Simulation summary

## ferroelectric sodium nitrite, (110) surface plane, 15.2 Å thin film
revTPSS results
remark: doubtful: it includes the strain energy of another functional's geometry
surface energy: 0.1 J/m2

## wurtzite InP in P63mc, (10-10) surface, 7.2 Å film
PBE+D3 results
surface energy: 0.7 J/m2
experimental value: InP (F-43m): surface energy = 0.86 J/m² ((110) face, fracture surface energy)

## Cd4SeTe3 in Cm, (010) surface, 9.2 Å film
MACE-MPA-0 (machine-learned potential) results
surface energy: 0.1 J/m2

## intermetallic FePtNi in P3m1, (11-20) surface plane, 4.0 Å thin film
GGA-PBE results
surface energy: 2.0 J/m2

## α-zirconium monosilicide in Pnma, (010) surface plane, 5.7 Å thin film
LDA results
remark: doubtful: it includes the strain energy of another functional's geometry
surface energy: 2.1 J/m2

## ordered ZnS0.6Se0.4 in C2, (100) surface plane, 13.0 Å thin film
PET-OMat-S (machine-learned potential) results
surface energy: 0.7 J/m2

## PtNi3Al4 in P4/mmm, (110) surface, 10.2 Å film
r2SCAN+rVV10 results
remark: doubtful: it includes the strain energy of another functional's geometry
surface energy: 1.8 J/m2

## GaAlNAs in P3m1, (11-20) surface plane, 5.3 Å thin film
LDA results
remark: doubtful: it includes the strain energy of another functional's geometry
surface energy: 0.7 J/m2

## InGa2As2Sb in P3m1, (11-20) surface plane, 6.4 Å thin film
LDA results
remark: doubtful: it includes the strain energy of another functional's geometry
surface energy: 0.6 J/m2

## intermetallic NiAg3 in Pm-3m, (111) surface plane, 4.5 Å thin film
r²SCAN results
remark: doubtful: it includes the strain energy of another functional's geometry
surface energy: 1.1 J/m2

## lead tin selenide (Pb2SnSe3) in Immm, (100) surface plane, 6.4 Å thin film
r²SCAN results
surface energy: 0.5 J/m2

## orthorhombic tridymite (silicon(IV) oxide) in C222_1, (110) surface plane, 4.4 Å thin film
non-SCC DFTB (tight binding) results
surface energy: 0.7 J/m2
experimental value: SiO2 (amorphous): mean surface energy = 0.259 J/m² (296 K, surface enthalpy, dried precipitated silica gel, heat of solution calorimetry)

## L10 PdZn in P4/mmm, (101) surface plane, 4.4 Å thin film
GGA-PBE results
surface energy: 1.1 J/m2

## intermetallic NaYBi in I4/mmm, (100) surface plane, 6.7 Å thin film
GGA-PBE results
surface energy: 0.7 J/m2

## RhO2 in P42/mnm, (110) surface, 12.7 Å film
MACE-MPA-0 (machine-learned potential) results
surface energy: 0.8 J/m2

## gamma-MoC in P-6m2, (11-20) surface, 8.7 Å film
GGA-PBE results
surface energy: 3.3 J/m2